amorphous InGaZnO4, In atom (bonded to 6 O; 2.71 Å from the defect) at interstitial H (charge +1; as a hydroxyl; nearest metals In at 2.5 Å, In at 2.7 Å, In at 2.7 Å, Ga at 2.7 Å and Ga at 2.8 Å) | LAK on r2SCAN geometries (remark: such values missed their lab check, which had only other elements; a learned potential made the glass) | ¹¹⁵In nuclear quadrupole coupling constant (C_Q): 100 MHz
amorphous In-Ga-Zn oxide (In:Ga:Zn = 5:1:3), In atom (bonded to 6 O at 2.08 to 2.39 Å), defect-free, quenched sample 2 | r²SCAN (remark: such values missed their lab check, which had only other elements; a learned potential made the glass) | ¹¹⁵In nuclear quadrupole coupling constant (C_Q): -103 MHz | η_Q: 0.44
a-InGaZnO (In:Ga:Zn = 3:1:1), In atom (bonded to 6 O; 3.81 Å from the defect) at interstitial H (charge +1; as a hydroxyl; nearest metals Zn at 2.4 Å, In at 2.6 Å, Ga at 2.7 Å, In at 3.1 Å and In at 3.1 Å) | r²SCAN (remark: such values missed their lab check, which had only other elements; a learned potential made the glass) | ¹¹⁵In nuclear quadrupole coupling constant (C_Q): 110 MHz | η_Q: 0.56
In2O3 (amorphous), In atom (bonded to 5 O at 2.08 to 2.17 Å), pristine, quenched model 2 | LAK on r2SCAN geometries (remark: such values missed their lab check, which had only other elements; a learned potential made the glass) | ¹¹⁵In nuclear quadrupole coupling constant (C_Q): 201 MHz
amorphous In-Zn oxide (In:Zn = 1:5), In atom (neighbours O at 2.12, 2.16, 2.19 and 2.32 Å; H at 1.82 Å; nearest metal Zn at 3.06 Å; 1.82 Å from the defect) at an O vacancy holding one H (charge +1; as H on metal; the missing O was bonded to 3 In; nearest metals In at 2.1 Å, In at 2.2 Å, In at 2.9 Å, In at 3.5 Å and Zn at 3.6 Å) | LAK on r2SCAN geometries (remark: such values missed their lab check, which had only other elements; a learned potential made the glass) | ¹¹⁵In nuclear quadrupole coupling constant (C_Q): 284 MHz | η_Q: 0.68
a-InGaZnO (In:Ga:Zn = 10:1:1), In atom (bonded to 6 O; 3.03 Å from the defect) at interstitial H (charge +1; as a hydroxyl; nearest metals In at 2.6 Å, In at 2.7 Å, In at 2.7 Å, Ga at 2.9 Å and In at 3.0 Å) | r²SCAN (remark: such values missed their lab check, which had only other elements; a learned potential made the glass) | ¹¹⁵In nuclear quadrupole coupling constant (C_Q): 200 MHz | η_Q: 0.05
amorphous InZnO_x (In/Zn = 1/1), In atom (bonded to 6 O; 3.90 Å from the defect) at an O vacancy holding one H (charge -1; as H on metal; the missing O was bonded to 4 In; nearest metals In at 1.9 Å, In at 2.1 Å, In at 2.3 Å, In at 2.6 Å and Zn at 3.1 Å) | HSE06 on r2SCAN geometries (remark: such values missed their lab check, which had only other elements; a learned potential made the glass; it may ionize in a larger cell; metals trap two of the electrons, and in HSE06 such forms are almost never as stable as charge +1; the sign means little, as η is near 1) | ¹¹⁵In nuclear quadrupole coupling constant (C_Q): 152 MHz
a-InGaZnO (In:Ga:Zn = 2:1:2), In atom (bonded to 6 O; to 5 O without the defect; 3.02 Å from the defect) at an O vacancy (charge +2; the missing O was bonded to 3 In; nearest metals In at 2.2 Å, In at 2.9 Å, In at 3.0 Å, Zn at 3.1 Å and Ga at 3.6 Å) | r²SCAN (remark: such values missed their lab check, which had only other elements; a learned potential made the glass) | ¹¹⁵In nuclear quadrupole coupling constant (C_Q): -309 MHz | η_Q: 0.57
amorphous InZnO_x (In/Zn = 2/1), In atom (bonded to 7 O; to 6 O without the defect; 3.93 Å from the defect) at an O vacancy holding two H (charge 0; as two H on metals; the missing O was bonded to 4 In; nearest metals In at 2.1 Å, In at 2.2 Å, In at 2.7 Å, In at 3.0 Å and In at 3.5 Å) | HSE06 on r2SCAN geometries (remark: such values missed their lab check, which had only other elements; a learned potential made the glass; the structure isn't a minimum in HSE06) | ¹¹⁵In nuclear quadrupole coupling constant (C_Q): -179 MHz
amorphous In-Ga-Zn oxide (In:Ga:Zn = 4:2:3), In atom (bonded to 6 O at 2.03 to 2.37 Å), defect-free, quenched sample 1 | LAK on r2SCAN geometries (remark: such values missed their lab check, which had only other elements; a learned potential made the glass) | ¹¹⁵In nuclear quadrupole coupling constant (C_Q): -307 MHz
a-InGaZnO (In:Ga:Zn = 3:1:2), In atom (bonded to 6 O at 2.11 to 2.47 Å), pristine, quenched model 4 | LAK on r2SCAN geometries (remark: such values missed their lab check, which had only other elements; a learned potential made the glass) | ¹¹⁵In nuclear quadrupole coupling constant (C_Q): 173 MHz
amorphous InGaO_x (In/Ga = 3/1), In atom (bonded to 6 O at 2.12 to 2.23 Å), pristine, quenched model 1 | LAK on r2SCAN geometries (remark: such values missed their lab check, which had only other elements; a learned potential made the glass) | ¹¹⁵In nuclear quadrupole coupling constant (C_Q): -32 MHz